DFT results

crystal, case, method, remark, c-axis longitudinal acoustic velocity with piezoelectric stiffening [km s⁻¹]
wurtzite-type AlN with gallium substituted on 83.3% of the cation sites, "unstressed, disorder represented by a single Ga40Al8N48 quasirandom cell", DFT (r2SCAN), -, 8.49
wurtzite-type GaN with scandium substituted on 50% of the cation sites, "(0001) thin film under +1% biaxial strain, one quasirandom Ga24Sc24N48 supercell", DFT-LDA, not checked against measurements, 6.52
wurtzite-type ZnO with magnesium substituted on 50% of the cation sites, "(0001) thin film under +3% biaxial strain, one quasirandom Zn24Mg24O48 supercell", DFT (PBEsol), not checked against measurements, 6.02
"Ca and Si co-doped wurtzite AlN (8.33% and 8.33% of cation sites, respectively)", "unstressed, disorder represented by a single Al40Ca4Si4N48 quasirandom cell", DFT (PBEsol), -, 10.16
wurtzite-type Zn0.67Mg0.33O with beryllium substituted on 8.33% of the cation sites, "unstressed, disorder represented by a single Zn28Mg16Be4O48 quasirandom cell", r²SCAN+rVV10, not checked against measurements, 7.06
wurtzite-type AlN with gadolinium substituted on 16.7% of the cation sites, "(0001) thin film under +1% biaxial strain, one quasirandom Al40Gd8N48 supercell", DFT (r2SCAN), not checked against measurements, 8.40
wurtzite Al0.67Sc0.33N with Zn on 4.17% of the cation sites and Ti on 4.17% of the cation sites, "stress-free, one quasi-random Al28Sc16Ti2Zn2N48 cell", hybrid DFT (HSE06), -, 8.45
"Mg and Ti co-doped wurtzite AlN (12.5% and 12.5% of cation sites, respectively)", "unstressed, disorder represented by a single Al36Mg6Ti6N48 quasirandom cell", DFT-LDA, -, 9.44